| Compound | Symmetry | Case | Theory | Remark | Result |
|---|---|---|---|---|---|
| Ni6InSb | P4/mmm | Fe substituting for Ni (next to 4 In and 8 Ni), 1 in 24 | r²SCAN+rVV10 | - | DOS within ~0.4 eV of E_F 0.629 states/eV per atom; spin polarization ratio near the Fermi energy -15.15 %; cell spin magnetic moment 4.015 Bohr magnetons; maximum local spin moment 3.066 Bohr magnetons |
| Ca2MgCu4Ga3 | C222 | Au substituting for Cu (site 2 of 3), 1 in 12 | GGA-PBEsol | - | DOS within ~0.4 eV of E_F 0.464 states/eV per atom |
| Y3Zr2N4 | P-3m1 | W replacing Zr, 1 in every 8 substituted | optB88-vdW | - | DOS within ~0.4 eV of E_F 0.404 states/eV per atom |
| MgRhPdGa | F-43m | neutral Mg monovacancy, calculated in a cell of 32 atoms | r²SCAN+D3(BJ) | - | DOS within ~0.4 eV of E_F 0.283 states/eV per atom |
| TiNb3B4 | Pmm2 | S replacing B (site 4 of 4), 1 in every 16 substituted | HSE | - | DOS within ~0.4 eV of E_F 0.190 states/eV per atom |
| La2Pd4Sn3Ge | C222 | Mg replacing Sn (4-fold site), 1 in every 9 substituted | HSE | - | DOS within ~0.4 eV of E_F 0.450 states/eV per atom |
| Ti7Cu3Al4 | P4mm | Sn replacing Al (site 2 of 4), doped with 25% tin | optB88-vdW | - | DOS within ~0.4 eV of E_F 1.023 states/eV per atom |
| Nb3FeNi | Fmmm | - | GGA-PBEsol | - | DOS within ~0.4 eV of E_F 1.159 states/eV per atom |
| In2Ga2N3As | P3m1 | - | HSEsol | - | DOS within ~0.4 eV of E_F 0.053 states/eV per atom |
| Sc5Fe2Cu | Fmmm | - | HSE | - | DOS within ~0.4 eV of E_F 0.788 states/eV per atom |
| Hf3Pd2CuZn3 | P-62m | In substituting for Zn, 16.7% In | LDA | - | DOS within ~0.4 eV of E_F 0.582 states/eV per atom |
| ScAg8Zn4 | C2/m | neutral Zn-on-Ag antisite (14-fold site), 26-atom cell | WC | - | DOS within ~0.4 eV of E_F 0.439 states/eV per atom |
| ScTiCu4GaAl | P4/mmm | Zn substituting for Cu, 1 in 16 | r²SCAN+rVV10 | - | DOS within ~0.4 eV of E_F 0.292 states/eV per atom |
| BaSr2Au3O6 | C2/m | - | TM | - | DOS within ~0.4 eV of E_F 1.119 states/eV per atom; energy relative to the composition-weighted average of BaAuO2 and SrAuO2 in their R-3m forms 1.376 meV/atom |
| Y5Pt2Ag | I4/mcm | neutral Pt monovacancy, calculated in a cell of 32 atoms | r²SCAN+SOC | - | DOS within ~0.4 eV of E_F 0.994 states/eV per atom |
| AuCuIn | I4mm | Ni replacing Cu, 1 in every 9 substituted | r²SCAN | - | DOS within ~0.4 eV of E_F 0.317 states/eV per atom |
| Zr2MoRh | Fm-3m | - | optB86b-vdW | doubtful | DOS within ~0.4 eV of E_F 0.869 states/eV per atom |
| ScZrBi | I4/mmm | neutral interstitial Bi, calculated in a cell of 30 atoms | r²SCAN+SOC | - | DOS within ~0.4 eV of E_F 0.729 states/eV per atom |
| Cr23C6 | Fm-3m | W replacing Cr (12-fold site), 1 in every 23 substituted | HSE | - | DOS within ~0.4 eV of E_F 0.512 states/eV per atom |
| TiCu2 | Cmcm | (010) surface, 11.3 Å film | r²SCAN | - | DOS within ~0.4 eV of E_F 0.615 states/eV per atom |
| Mg2Cu5Ga4 | Fmmm | neutral antisite Cu on the Mg sublattice, calculated in a cell of 33 atoms | HSE | - | DOS within ~0.4 eV of E_F 0.234 states/eV per atom |
| PdAu3Ag5Sn3 | P3m1 | - | HSE | - | DOS within ~0.4 eV of E_F 0.291 states/eV per atom |
| Mn2RuZnN | P4/mmm | In replacing Zn, 1 in every 8 substituted | optB88-vdW | - | DOS within ~0.4 eV of E_F 0.727 states/eV per atom; cell spin magnetic moment 0.001 Bohr magnetons; maximum local spin moment 2.209 Bohr magnetons |
| W | Im-3m | La substitutional, doped with 12.5% lanthanum | LAK | - | DOS within ~0.4 eV of E_F 0.569 states/eV per atom |
| K2ZrTaO6 | Fm-3m | Nb substituting for Zr, 1 in 4 | r²SCAN | - | DOS within ~0.4 eV of E_F 0.411 states/eV per atom |
| Ge2Si3C5 | Imm2 | - | r²SCAN | - | DOS within ~0.4 eV of E_F 0.116 states/eV per atom |
| Pd3In7 | Im-3m | - | r²SCAN | - | DOS within ~0.4 eV of E_F 0.239 states/eV per atom |
| TcPdO4 | P21/c | - | AM05 | - | DOS within ~0.4 eV of E_F 0.536 states/eV per atom |
| Mg2LaPd | Cmcm | - | GGA-PBEsol | - | DOS within ~0.4 eV of E_F 0.590 states/eV per atom; VRH shear modulus G 26.23 GPa; VRH Young's modulus 68.46 GPa; ν_VRH 0.305; v_L (polycrystal) 4.200 km/s; shear sound speed (polycrystalline) 2.225 km/s |
| ScAu5 | P-62m | Cu substituting for Au (next to 10 Au and 2 Sc), 1 in 30 | HSE | - | DOS within ~0.4 eV of E_F 0.413 states/eV per atom |
| TaW2Mo3 | P4/mmm | Ti replacing Ta, 1 in every 4 substituted | GGA-PBEsol | - | DOS within ~0.4 eV of E_F 0.504 states/eV per atom |
| ZrTi2TaGe2 | P4mm | neutral Ta monovacancy, calculated in a cell of 24 atoms | r²SCAN+SOC | - | DOS within ~0.4 eV of E_F 0.749 states/eV per atom |